Simulation summary

At the r2SCAN+rVV10 level, polar orthorhombic (Pca21) Hf0.5Zr0.5O2 with Sr on 3.12% of the cation sites and Ta on 6.25% of the cation sites (stress-free, one quasi-random Zr15Hf14Ta2SrO64 cell, single domain, axis 1 the long one and 3 along the polarization as counted from fluorite) (remark: not checked against measurements) shows a piezoelectric charge constant d33 of -2.4 pm/V, a piezoelectric charge constant d31 of -3.0 pm/V, a piezoelectric charge constant d32 of -2.3 pm/V, a piezoelectric charge constant d15 of -2.4 pm/V, a piezoelectric charge constant d24 of 8.4 pm/V and an effective d33,f of a film clamped by its substrate, along c of -4.08 pm/V.
At the DFT (PBEsol) level, polar orthorhombic (Pca21) HfO2 with Mg on 3.12% of the cation sites, compensating vacancies on 1.56% of the O sites and uncompensated vacancies on 3.12% of the O sites (stress-free, one quasi-random Hf31MgO61 cell, single domain, axis 1 the long one and 3 along the polarization as counted from fluorite) (remark: not checked against measurements) shows a piezoelectric charge constant d33 of -2.7 pm/V, a piezoelectric charge constant d31 of -2.1 pm/V, a piezoelectric charge constant d32 of -1.8 pm/V, a piezoelectric charge constant d15 of -2.6 pm/V, a piezoelectric charge constant d24 of 7.6 pm/V and an effective d33,f of a film clamped by its substrate, along c of -3.95 pm/V.
At the r2SCAN+rVV10 level, ZrO2 (polar orthorhombic, Pca2_1) co-doped with La on 6.25% and Sc on 6.25% of cation sites, with charge-compensating vacancies on 3.12% of the O sublattice (stress-free, one quasi-random Zr28La2Sc2O62 cell, single domain, axis 1 the long one and 3 along the polarization as counted from fluorite) (remark: not checked against measurements; a more distorted form of the stress-free polar phase is lower) shows a piezoelectric charge constant d33 of -2.7 pm/V, a piezoelectric charge constant d31 of -0.5 pm/V, a piezoelectric charge constant d32 of -3.6 pm/V, a piezoelectric charge constant d15 of -1.4 pm/V, a piezoelectric charge constant d24 of 8.7 pm/V and an effective d33,f of a film clamped by its substrate, along c of -4.16 pm/V.
According to DFT-LDA, ZrO2:Eu (Pca2₁, 12.5% cation-site substitution, 3.12% of O sites vacant for charge balance) (stress-free, one quasi-random Zr28Eu4O62 cell, single domain, axis 1 the long one and 3 along the polarization as counted from fluorite) (remark: not checked against measurements; a more distorted form of the stress-free polar phase is lower; functionals disagree widely) has a piezoelectric charge constant d33 of -5.4 pm/V and an effective d33,f of a film clamped by its substrate, along c of -1.02 pm/V.
According to r2SCAN meta-GGA, polar orthorhombic (Pca21) Hf0.25Zr0.75O2 with Ca on 6.25% of the cation sites and compensating vacancies on 3.12% of the O sites (stress-free, one quasi-random Zr23Hf7Ca2O62 cell, single domain, axis 1 the long one and 3 along the polarization as counted from fluorite) (remark: not checked against measurements) has a piezoelectric charge constant d33 of -1.2 pm/V, a piezoelectric charge constant d31 of -1.8 pm/V, a piezoelectric charge constant d32 of -3.5 pm/V, a piezoelectric charge constant d15 of -3.1 pm/V, a piezoelectric charge constant d24 of 7.5 pm/V and an effective d33,f of a film clamped by its substrate, along c of -2.87 pm/V.
At the DFT-LDA level, wurtzite Zn0.67Mg0.33O with Na on 8.33% of the cation sites and compensating vacancies on 4.17% of the O sites (stress-free, one quasi-random Zn28Mg16Na4O46 cell, single domain) (remark: the same calculation in r2SCAN+rVV10 missed its lab check) shows a piezoelectric charge constant d33 of 18.6 pm/V, a piezoelectric charge constant d31 of -7.8 pm/V, a piezoelectric charge constant d15 of -14.5 pm/V and an effective d33,f of a film clamped by its substrate, along c of 9.81 pm/V.
According to DFT-LDA, non-centrosymmetric orthorhombic Pca21 Hf0.5Zr0.5O2 with Se on 6.25% of the anion positions (stress-free, one quasi-random Hf16Zr16O60Se4 cell, single domain, axis 1 the long one and 3 along the polarization as counted from fluorite) (remark: not checked against measurements) has a piezoelectric charge constant d33 of -1.0 pm/V, a piezoelectric charge constant d31 of 3.6 pm/V, a piezoelectric charge constant d32 of -9.7 pm/V, a piezoelectric charge constant d15 of -2.8 pm/V, a piezoelectric charge constant d24 of 12.5 pm/V and an effective d33,f of a film clamped by its substrate, along c of -3.86 pm/V.
At the HSE06 hybrid DFT level, polar orthorhombic (Pca21) ZrO2 with Pr on 12.5% of the cation sites and compensating vacancies on 3.12% of the O sites (stress-free, one quasi-random Zr28Pr4O62 cell, single domain, axis 1 the long one and 3 along the polarization as counted from fluorite) (remark: not checked against measurements; the polar phase is strongly distorted) shows a piezoelectric charge constant d33 of 0.2 pm/V, a piezoelectric charge constant d31 of -1.2 pm/V, a piezoelectric charge constant d32 of -1.4 pm/V, a piezoelectric charge constant d15 of 2.1 pm/V, a piezoelectric charge constant d24 of 10.6 pm/V and an effective d33,f of a film clamped by its substrate, along c of -0.56 pm/V.